Calculated properties

DFT-r2SCAN gives AlGa2V8 (space group No. 12) an elastic modulus c44 of 82.0 GPa, an elastic modulus c55 of 55.7 GPa, an elastic modulus c66 of 93.2 GPa, an elastic modulus c15 of -14.7 GPa, an elastic modulus c25 of 25.2 GPa and an elastic modulus c35 of -6.8 GPa.
r²SCAN+rVV10 predicts that MgGa2Te2Se2 (space group P1) has a conduction-band density-of-states effective mass of 0.27 m_0, a NC (300 K) of 3.5e+18 cm^-3, an energy separation between the two lowest conduction bands of 0.25 eV, a hole effective mass mp* of 0.71 m_0, a m*_DOS,h of 2.1 m_0 and a hole effective density of states (Nv) at 300 K of 7.7e+19 cm^-3.
DFT-r2SCAN predicts that Ga3CuTa2 (space group No. 194) has an absorption cross section per unit volume of a small sphere in water from 400 to 700 nm of 11 μm²/μm³ and an absorption cross section per unit volume of a small sphere in water from 700 to 1350 nm of 4.5 μm²/μm³.
r²SCAN+rVV10 gives US2Cl2 (space group No. 12) a minimum S–S interatomic distance of 2.06 Å and a dNN(U–Cl) of 2.71 Å.
r²SCAN+rVV10 predicts that Au2HgTe2 (space group No. 12) has an electron effective mass in a direction tilted 12 degrees from the a axis of 0.036 m_0, an electron mass parallel to the b-axis of 1.1 m_0 and a conduction-band effective mass at 12° from the normal to the (001) plane of 1.1 m_0.
r²SCAN+rVV10 shifted to the HSE06 gap gives C30H40S8 (space group No. 2) a theoretical absorption edge offset above Eg of 0.00 eV, an optical absorption edge at 10 μm⁻¹ (direct transitions only) of 2.31 eV, an α at 589 nm (direct transitions only) of 0.00 per μm and a photovoltaic efficiency limit of a 0.5 μm film from direct optical transitions of 13.7 %.
DFT-HSE06 predicts that PtLaI (space group No. 164) has a theoretical band gap Eg of 1.36 eV.
DFT-HSE06 gives NbCoRbS3 (space group No. 11) a theoretical Eg (direct) of 1.17 eV.
DFT-r2SCAN gives Ir2TaTiSr (space group No. 119) a dNN(Ta–Ir) of 2.58 Å, a dNN(Ti–Ir) of 2.58 Å and a dNN(Sr–Ir) of 3.39 Å.
DFT-r2SCAN gives the 193Ir Mössbauer spectrum of NdIrH6 (space group R-3m) an Ir Mössbauer isomer shift with respect to iridium metal of 0.73 mm/s.
DFT-r2SCAN gives GaAg2TlS4 (space group No. 82) an average Bader volume of Tl of 23.9 Å³, an average Bader volume of Ag of 22.5 Å³, an average Bader volume of Ga of 12.8 Å³ and an average Bader volume of S of 26.8 Å³.
r²SCAN+rVV10 gives SnHF3 (space group P21/c) an E_hull of 16 meV per atom, an E_coh of 3.82 eV atom⁻¹, a ρ_calc of 4.16 g/cc and a formation energy per atom including spin-orbit coupling of -2.120 eV atom⁻¹.
DFT-r2SCAN predicts that InAu6Sc2 (space group No. 12) has a shear modulus of elasticity of 28.5 GPa, a Young's modulus of 79.3 GPa, a Poisson ratio of 0.39, a ρ_calc of 13.8 g/cc, a K of 121 GPa and a universal elastic anisotropy index of 3.6.
DFT-r2SCAN gives ZnPt2Sc3 (space group No. 164) a mean atomic volume of 17.9 Å³/atom.
r²SCAN + SOC gives K2RbCsH4 (space group No. 139) a magnitude of the valence-band spin splitting of 0.00 meV, a valence-band spin-splitting coefficient α of 0.00 eV Å, a spin splitting of the conduction band of 0.00 meV and a SOC-induced spin-splitting parameter α (conduction band) of 0.00 eV Å.
DFT-r2SCAN gives Li6Te2S (space group No. 139) a mean atomic volume of 20.3 Å³/atom.